Computed values

MgHf3N [Cmcm, no. 63]
functional: r2SCAN meta-GGA
bulk modulus B_0: 123 GPa

NiCuSi4 [P4/mmm, no. 123]
functional: GGA-PBEsol
rigidity modulus: 19 GPa
E: 54 GPa

Ag6O8(SO4) [F-43m, no. 216]
functional: r2SCAN meta-GGA
formation energy per atom: -0.27 eV/atom

LaNiC [P42/mmc, no. 131], compare: mixture
functional: RPBE
V_0 (RPBE): 17.85 A^3/atom
formation energy computed using the RPBE functional: -0.262 eV/atom

Ti10Ge5Si [I422, no. 97]
functional: r2SCAN meta-GGA
density: 5.75 g/cm3
ΔE vs. competing phases: 20 meV/atom
cohesive energy E_c: 5.17 eV/atom
Fermi-level density of states: 0.57 per eV per atom

RbBC4N4 (rubidium tetracyanoborate) [I41/a, no. 88]
functional: r2SCAN meta-GGA
formation energy per atom: -0.03 eV/atom

rock salt lead sulfide, (100) surface
functional: r2SCAN+rVV10
surface energy per unit area: 0.39 J/m²

Na3Li2Cu3Ti4O12 [C2/m]
functional: r2SCAN+U
mean atomic volume: 10.8 A^3/atom